{"compound": "Ge8Si5C3", "space_group": "Cm", "system": "neutral C vacancy (site 1 of 3), 48-atom cell", "method": "DFT (PBEsol)", "electronic DOS in a window of about ±0.4 eV centered on the Fermi energy [states/eV per atom]": 0.206}
{"compound": "MgAg5Zn", "space_group": "P4/mmm", "system": "neutral Ag vacancy (12-fold site), 28-atom cell", "method": "r²SCAN+D3(BJ)-ATM", "electronic DOS in a window of about ±0.4 eV centered on the Fermi energy [states/eV per atom]": 0.305}
{"compound": "TaWSe₃Te", "space_group": "#156", "method": "OFR2", "electronic DOS in a window of about ±0.4 eV centered on the Fermi energy [states/eV per atom]": 0.410}
{"compound": "La₂Ag₃Zn₄In", "space_group": "#115", "system": "neutral silver vacancy (4-fold site), supercell of 30 atoms", "method": "hybrid DFT (HSE06)", "electronic DOS in a window of about ±0.4 eV centered on the Fermi energy [states/eV per atom]": 0.580}
{"compound": "LiZrMn₂Se₆", "space_group": "#164", "method": "r²SCAN+rVV10", "electronic DOS in a window of about ±0.4 eV centered on the Fermi energy [states/eV per atom]": 0.302, "spin polarisation in the vicinity of the Fermi level [%]": 90.75, "maximum spin magnetic moment on a single atom [μB]": 3.778}
{"compound": "Fe₈Co", "space_group": "#139", "method": "DFT (r2SCAN)", "electronic DOS in a window of about ±0.4 eV centered on the Fermi energy [states/eV per atom]": 0.620, "spin polarisation in the vicinity of the Fermi level [%]": -41.97, "maximum spin magnetic moment on a single atom [μB]": 2.674}
{"compound": "LaZr₂Ir₂", "space_group": "#139", "system": "neutral native iridium interstitial, supercell of 25 atoms", "method": "vdW-DF-C09", "electronic DOS in a window of about ±0.4 eV centered on the Fermi energy [states/eV per atom]": 0.709}
{"compound": "ordered Ta₀.₅Nb₀.₅C", "space_group": "#160", "system": "carbon-site sulfur (site 5 of 8), 4.17% S doping", "method": "DFT (PBEsol)", "electronic DOS in a window of about ±0.4 eV centered on the Fermi energy [states/eV per atom]": 0.344}
{"compound": "WAu9Sn2", "space_group": "R3", "system": "far pair", "method": "vdW-DF-cx", "electronic DOS in a window of about ±0.4 eV centered on the Fermi energy [states/eV per atom]": 0.489}
{"compound": "YPdAs2", "space_group": "C2/m", "system": "neutral H interstitial, 32-atom cell", "method": "DFT (LDA)", "remark": "doubtful: the cells may differ in a second way, such as a distortion that only some of them made, so their differences needn't come from the stated change", "electronic DOS in a window of about ±0.4 eV centered on the Fermi energy [states/eV per atom]": 0.561}
{"compound": "LaNiSiN", "space_group": "P4/nmm", "method": "hybrid DFT (HSE06)", "electronic DOS in a window of about ±0.4 eV centered on the Fermi energy [states/eV per atom]": 0.345}
{"compound": "MgHfPt₁₄", "space_group": "#123", "system": "neutral boron at an interstitial site, supercell of 32 atoms", "method": "r²SCAN+D3(BJ)-ATM", "electronic DOS in a window of about ±0.4 eV centered on the Fermi energy [states/eV per atom]": 0.916}